First-principles data

Compound	Case	Theory	Remark	Result
gas-phase reaction MoH2Cp2 + C6H5OH → MoH(OC6H5)Cp2 + H2	second reactant: a molecular model of a phenolic hydroxyl; surface modeled: an oxidised carbon mask, or a resist	PBE0-D3(BJ)//ωB97X-D3(BJ)	not checked against measurements	298 K reaction enthalpy 11.3 kJ mol⁻¹
gas-phase reaction SiH3(NSi2H6) → SiH2 + disilazane	NSi2H6: disilylamido	PBE0-D3(BJ)	not checked against measurements	ΔH_298K for the reaction 292.1 kJ mol⁻¹; reaction entropy change at 298 K, 1 bar 162 J/(mol K)
abstraction Zn(C2H5)2(g) + CH3(g) → Zn(CH3CH)(C2H5)(g) + CH4(g)	-	r²SCAN-D4//ωB97X-D3(BJ)	-	298 K reaction enthalpy -43.6 kJ mol⁻¹
gas-phase reaction MoO2Br2 + Si(CH3)(OSiH3)3 → MoO2(CH3)Br + SiBr(OSiH3)3	second reactant: a molecular model of a methyl; surface modeled: a low-k organosilicate	ωB97M-V//ωB97X-D3(BJ)	not checked against measurements	298 K reaction enthalpy 37.8 kJ mol⁻¹; reaction Gibbs free energy (T = 100 °C, p = 1 bar) 28.9 kJ mol⁻¹; reaction Gibbs free energy (T = 200 °C, p = 1 bar) 27.0 kJ mol⁻¹; reaction Gibbs free energy (T = 300 °C, p = 1 bar) 25.1 kJ mol⁻¹; reaction Gibbs free energy (T = 400 °C, p = 1 bar) 23.2 kJ mol⁻¹
gas-phase reaction CH3NH2 → CH3 + NH2	-	r²SCAN-D4//PBE0-D3(BJ)	-	ΔH_298K of reaction 321.4 kJ mol⁻¹
gas-phase reaction Al(C2H5)2Br → Al(C2H5)(CH2)Br + CH3	-	ωB97M(2)//PBE0-D3(BJ)	not checked against measurements	ΔH_298K of reaction 351.0 kJ mol⁻¹
gas-phase ligand exchange Cu(acac)2 + BH3 → CuH(acac) + BH2OC(CH3)(CHC(CH3)(O))	acac: acetylacetonate	r²SCAN-D4//ωB97X-D3(BJ)	not checked against measurements	298 K reaction enthalpy -25.5 kJ mol⁻¹
the gas-phase reaction CH3N(CH3)CHCHN(CH3)CH3 → CH3N(CH3)CHCHNCH3 + CH3	-	r²SCAN-D4//PBE0-D3(BJ)	-	ΔH_298K of reaction 206.6 kJ mol⁻¹
the gas-phase reaction WO2Cl2 + NH3 → WO2Cl(NH2) + HCl	-	CCSD(T)//PBE0-D3(BJ)	not checked against measurements	ΔH_298K for the reaction 31.5 kJ mol⁻¹
gas-phase reaction MoHCp(CO)3 → MoHCp(CO)2 + CO	-	ωB97M-V//PBE0-D3(BJ) in PySCF	this method missed its lab check; a ground state's spin is unsure	ΔH_298K of reaction 204.5 kJ mol⁻¹
the gas-phase ligand exchange MoO2I2 + Al(CH3)3 → MoO2(CH3)I + Al(CH3)2I	-	r²SCAN-D4//ωB97X-D3(BJ)	not checked against measurements	298 K reaction enthalpy -30.9 kJ mol⁻¹
gas-phase reaction Al(CH3)BrCl → Al(CH3)Br + Cl	-	PBE0-D3(BJ)	not checked against measurements	ΔH_298K of reaction 480.7 kJ mol⁻¹; ΔS at 298 K and 1 bar 129 J/(mol K)
gas-phase protolysis WH2Cp2 + N2H4 → WH(NH2NH)Cp2 + H2	-	PW6B95-D3(BJ)//ωB97X-D3(BJ)	the same calculation in ωB97M-V missed its lab check on transition metals' reaction enthalpies	298 K reaction enthalpy 38.7 kJ mol⁻¹
gas-phase reaction GaH2(NiPr2) → GaH + HNiPr2	-	PBE0-D3(BJ)	not checked against measurements	ΔH_298K for the reaction 108.1 kJ mol⁻¹; reaction entropy change at 298 K, 1 bar 155 J/(mol K)
gas-phase conversion of TiBr4 to Ti(SiH3)Br3 via silylation by SiH4 with release of HBr	-	PBE0-D3(BJ)//ωB97X-D3(BJ)	not checked against measurements	298 K reaction enthalpy 153.5 kJ mol⁻¹
gas-phase reaction Te(NEtMe)2 → Te(NHMe)(NEtMe) + C2H4	-	r²SCAN-D4//PBE0-D3(BJ)	not checked against measurements	ΔH_298K for the reaction 84.2 kJ mol⁻¹
gas-phase reaction AsMe3 + H2O → AsMe2(OH) + CH4	-	ωB97M-V//PBE0-D3(BJ)	not checked against measurements	ΔH_298K for the reaction -27.1 kJ mol⁻¹; Gibbs free energy of reaction at 298 K and 1 bar -28 kJ mol⁻¹; Gibbs free energy of reaction at 500 K and 1 bar -28 kJ mol⁻¹; Gibbs free energy of reaction at 700 K and 1 bar -29 kJ mol⁻¹
gas-phase reaction SiI3OC(CH3)(CHC(CH3)(O)) → CH3CCC(CH3)O + SiI3OH	-	PBE0-D3(BJ)	not checked against measurements	ΔH_298K of reaction 166.3 kJ mol⁻¹; ΔS at 298 K and 1 bar 229 J/(mol K)
gas-phase reaction Al(CH3CH(CH3)O)Cl2 → Al(CH3CHO)Cl2 + CH3	-	PBE0-D3(BJ)	not checked against measurements	ΔH_298K of reaction 349.5 kJ mol⁻¹; ΔS at 298 K and 1 bar 179 J/(mol K)
homogeneous gas reaction ScCl3 + SiCl2 → Sc(SiCl3)Cl2 (bond insertion)	-	CCSD(T)//ωB97X-D3(BJ)	the same calculation in ωB97M-V missed its lab check on transition metals' reaction enthalpies	298 K reaction enthalpy -84.4 kJ mol⁻¹
gas-phase reaction Bi(OEt)3 → BiH(OEt)2 + MeCHO	-	ωB97M(2)//PBE0-D3(BJ)	not checked against measurements	ΔH_298K for the reaction 107.9 kJ mol⁻¹
gas-phase reaction Ru(EtCp)2 + H2 → Ru(EtCp)H + EtCpH	-	ωB97M(2)//PBE0-D3(BJ)	not checked against measurements; far from the other functionals	ΔH_298K for the reaction 391.2 kJ mol⁻¹
gas-phase reaction SiH2(NMe2)2 + H2O → SiH2(NMe2)(OH) + HNMe2	-	PBE0-D3(BJ)	not checked against measurements	ΔH_298K for the reaction -32.9 kJ mol⁻¹; reaction entropy change at 298 K, 1 bar 28 J/(mol K)
gas-phase reaction Al(iPr-amd)(C2H5)2 → Al(CH3CH(CH3)NC(CH3)NCHCH3)(C2H5)2 + CH3	iPr-amd: N,N'-diisopropylacetamidinate	PBE0-D3(BJ)	not checked against measurements	ΔH_298K of reaction 307.1 kJ mol⁻¹; ΔS at 298 K and 1 bar 183 J/(mol K)
gas-phase reaction P(tBu)3 → PH(tBu)2 + Me2C=CH2	-	r²SCAN-D4//PBE0-D3(BJ)	not checked against measurements	ΔH_298K for the reaction 31.8 kJ mol⁻¹
gas-phase reaction Ru(acac)3 + H2 → RuH(acac)2 + Hacac	acac: acetylacetonato	PBE0-D3(BJ)	not checked against measurements	ΔH_298K for the reaction 80.9 kJ mol⁻¹; reaction entropy change at 298 K, 1 bar 96 J/(mol K)
homogeneous gas reaction CuCl + SiH2 → Cu(SiH2Cl) (bond insertion)	-	PBE0-D3(BJ)//ωB97X-D3(BJ)	the same calculation in ωB97M-V missed its lab check on transition metals' reaction enthalpies	298 K reaction enthalpy -273.1 kJ mol⁻¹
the gas-phase reaction Ni(dmap)2 → Ni(dmap)(CH3) + CH3N(CH3)CH2CHO	dmap: 1-dimethylamino-2-propoxide	r²SCAN-D4//PBE0-D3(BJ)	not checked against measurements; a ground state's spin is unsure	ΔH_298K of reaction 249.1 kJ mol⁻¹
gas-phase reaction MoOF4 + Si(CH3)(OSiH3)3 → Mo(OSi(OSiH3)3)(CH3)F4	second reactant: a molecular model of a methyl; surface modeled: a low-k organosilicate	ωB97M-V//ωB97X-D3(BJ)	not checked against measurements	298 K reaction enthalpy 15.6 kJ mol⁻¹; reaction Gibbs free energy (T = 100 °C, p = 1 bar) 85.5 kJ mol⁻¹; reaction Gibbs free energy (T = 200 °C, p = 1 bar) 104.6 kJ mol⁻¹; reaction Gibbs free energy (T = 300 °C, p = 1 bar) 123.5 kJ mol⁻¹; reaction Gibbs free energy (T = 400 °C, p = 1 bar) 142.3 kJ mol⁻¹
the gas-phase silylation SiCl4 + SiH4 → SiH3SiCl3 + HCl	-	PBE0-D3(BJ)//ωB97X-D3(BJ)	not checked against measurements	298 K reaction enthalpy 75.6 kJ mol⁻¹
gas-phase reaction GeCl3(NEtMe) → GeHCl3 + MeN=CHMe	-	CCSD(T)//PBE0-D3(BJ)	not checked against measurements	ΔH_298K for the reaction 100.6 kJ mol⁻¹
gas-phase reaction SnH3(OiPr) → SnH2 + iPrOH	-	ωB97M-V//PBE0-D3(BJ)	not checked against measurements	ΔH_298K for the reaction 92.3 kJ mol⁻¹; Gibbs free energy of reaction at 298 K and 1 bar 46 kJ mol⁻¹; Gibbs free energy of reaction at 500 K and 1 bar 14 kJ mol⁻¹; Gibbs free energy of reaction at 700 K and 1 bar -18 kJ mol⁻¹